At the DFT (r2SCAN) level, spodiosite-type Ca$_{2}$(AsO$_{4}$)Cl (at 300 K) shows a frequency below which phonons contribute 50% of κ$_{L}$ of 73 cm-1 and a frequency below which phonons contribute 90% of κ$_{L}$ of 251 cm-1.
According to r²SCAN+U and HSE06, CoPdF6 (space group R-3) has a static k value of 5.6.
At the r²SCAN+rVV10 level, K6MnTe4 (space group P63mc) (remark: without LO-TO splitting) shows a top zone-centre optical mode of 182 cm-1.
According to DFT (r2SCAN), MoN$_{2}$ (molybdenum dinitride) (space group P6$_{3}$/mmc) has a static k value of 15.9.